Computed values

r²SCAN+rVV10 run on RbNa2Al4Ti6N13 in P-3m1 finished: E_f = -1.51 eV per atom
r2SCAN run on Ba4C2Hf2O7 in P4/nmm, tetragonal finished: E_f = -2.80 eV per atom
PBEsol run on TlLaO(CO3) in P-6m2 finished: E_f = -2.07 eV per atom
r2SCAN run on Ga4TmZr in I-4m2, tetragonal finished: E_f = -0.58 eV per atom